Computed values

Formula, Symmetry, Case, Method, Remark, Result, expt.
AlBN₂, R3m, "+1.6% uniaxial strain along [0001], other dimensions held", LDA, -, "energy relative to the unstrained cell 4.370 meV/atom; uniaxial stress, positive in tension 10.78 GPa", -
ScRhPtIn, I4̄m2, -, r2SCAN, -, formation energy -0.98 eV per atom, -
AgAuIn₂Bi₂, F222, -, r2SCAN+SOC, -, density of states within about 0.2 eV of the Fermi level 0.419 states/eV per atom, -
V₄CoAg, P4/mmm, -, HSE06, -, calculated band gap 0.00 eV, -
Hf₂ZrN₂, R3m, -, PBEsol, -, volume 13.8 Å³ per atom, -
MgSc₂O₄, Cmce, -, SevenNet-0 (machine-learned potential), -, lowest optical phonon at the zone centre (negative if imaginary) -178.4 cm⁻¹, -
Ga₆P₂As₃Sb, P4̄m2, +2% biaxial strain in the (001) plane, HSE06, without LO-TO splitting, highest zone-center phonon frequency 352 cm⁻¹, -
B2 CoFe, -, -, r2SCAN+rVV10, -, density of states within about 0.4 eV of the Fermi level 0.433 states/eV per atom; spin polarisation near the Fermi level -38.34 %; largest spin moment on one atom 3.095 μB, "ordered moment = 2.9 μB (for Fe, ordered alloy, neutron diffraction and magnetometer)"
NaSnS2, R-3m, -, r2SCAN+SOC, -, formation energy -0.82 eV per atom, -
PtPd₂Li, P4/mmm, -, PET-MAD-S 1.6 (machine-learned potential), -, bulk modulus 143 GPa, -
Ca2MgAsSb, Cmc21, at 2 GPa, r2SCAN+SOC, -, calculated band gap 1.22 eV, -
SrCaAu₂Zn, Imm2, -1% uniaxial strain along [001], PET-MAD-S 1.6 (machine-learned potential), -, volume 24.4 Å³ per atom, -
CoSi₂, Cmce, -, r2SCAN, -, density of states within about 0.4 eV of the Fermi level 0.275 states/eV per atom, -
HfSSe, P3m1, -2% biaxial strain in the (0001) plane, optB88-vdW, doubtful: the gap is so narrow that the bands may be crossed or inverted, calculated smallest direct gap 0.896 eV, -
TiTaW₂Mo₄, P4/mmm, -, LDA, doubtful: it includes the strain energy of another functional's geometry, formation energy -0.15 eV per atom, -
In2GeTe4, C2/m, -, MACE-MPA-0 (machine-learned potential), -, formation energy -0.21 eV per atom, -